Computed values

Cs3Ac3ThSe8 (R-3m), at 300 K | r2SCAN+rVV10 | phonon thermal conductivity along the a axis 1.4 W/(m·K) | lattice thermal conductivity along the b axis 1.4 W/(m·K) | phonon thermal conductivity parallel to c 0.85 W/(m·K)
Sc5Ge4 (Pnma), at 600 K | DFT-r2SCAN (remark: metallic, and in good metals electrons carry most of the heat; by PBEsol, their part is 4.6 W/(m K) at 300 K; the lattice part leaves out scattering by electrons, so may be too high) | phonon thermal conductivity 1.4 W/(m·K) | isotope-pure lattice thermal conductivity (LTC) 1.4 W/(m·K) | κ_lat (grain size 100 nm) 1.3 W/(m·K) | lattice heat diffusivity 0.68 mm²/s | isochoric volumetric heat capacity 2.06 MJ/(m³ K) | heat-capacity-weighted anharmonic phonon linewidth as a percentage of frequency 2.2
SrCo2(AsO4)2 (R-3), at 300 K | r2SCAN+U | phonon thermal conductivity along the a axis 1.4 W/(m·K) | lattice thermal conductivity along the b axis 1.4 W/(m·K) | phonon thermal conductivity parallel to c 1.1 W/(m·K)
Ca2CuO2Br2 (I4/mmm), at 300 K | r2SCAN+rVV10 | phonon thermal conductivity along the a axis 4.4 W/(m·K) | lattice thermal conductivity along the b axis 4.4 W/(m·K) | phonon thermal conductivity parallel to c 0.69 W/(m·K)
CaPO3 (P2_1/c), at 600 K | DFT-r2SCAN | phonon thermal conductivity 2.1 W/(m·K) | isotope-pure lattice thermal conductivity (LTC) 2.1 W/(m·K) | κ_lat (grain size 100 nm) 1.8 W/(m·K) | lattice heat diffusivity 0.89 mm²/s | isochoric volumetric heat capacity 2.37 MJ/(m³ K) | heat-capacity-weighted anharmonic phonon linewidth as a percentage of frequency 5.2
ZnBe2Te3 (Cc), at 300 K | DFT-r2SCAN | phonon thermal conductivity 17 W/(m·K) | isotope-pure lattice thermal conductivity (LTC) 19 W/(m·K) | κ_lat (grain size 100 nm) 6.7 W/(m·K) | lattice heat diffusivity 12 mm²/s | isochoric volumetric heat capacity 1.49 MJ/(m³ K) | heat-capacity-weighted anharmonic phonon linewidth as a percentage of frequency 0.52
YScS3 (Pnma), at 300 K | DFT-r2SCAN | phonon thermal conductivity 2.2 W/(m·K) | isotope-pure lattice thermal conductivity (LTC) 2.3 W/(m·K) | κ_lat (grain size 100 nm) 1.8 W/(m·K) | lattice heat diffusivity 1.3 mm²/s | isochoric volumetric heat capacity 1.77 MJ/(m³ K) | heat-capacity-weighted anharmonic phonon linewidth as a percentage of frequency 2.4
CaPt(BO3)2 (R-3), at 600 K | DFT-r2SCAN | phonon thermal conductivity along the a axis 8.7 W/(m·K) | lattice thermal conductivity along the b axis 8.7 W/(m·K) | phonon thermal conductivity parallel to c 3.6 W/(m·K)
α-Ta2C (P-3m1), at 600 K | DFT-r2SCAN (remark: metallic, and in good metals electrons carry most of the heat; by r2SCAN, their part is 52 W/(m K) at 300 K; the lattice part leaves out scattering by electrons, so may be too high) | phonon thermal conductivity along the a axis 110 W/(m·K) | lattice thermal conductivity along the b axis 110 W/(m·K) | phonon thermal conductivity parallel to c 39 W/(m·K)
La2YScO6 (P2_1/c), at 600 K | DFT-r2SCAN | phonon thermal conductivity along the a axis 1.6 W/(m·K) | lattice thermal conductivity along the b axis 1.5 W/(m·K) | phonon thermal conductivity parallel to c 1.6 W/(m·K)
Sr2ZnGe2OS6 (P-42_1m), at 600 K | DFT-r2SCAN | phonon thermal conductivity along the a axis 1.1 W/(m·K) | lattice thermal conductivity along the b axis 1.1 W/(m·K) | phonon thermal conductivity parallel to c 1.0 W/(m·K)
CoPdF6 (R-3), at 300 K | r2SCAN+U | phonon thermal conductivity along the a axis 9.1 W/(m·K) | lattice thermal conductivity along the b axis 9.1 W/(m·K) | phonon thermal conductivity parallel to c 13 W/(m·K)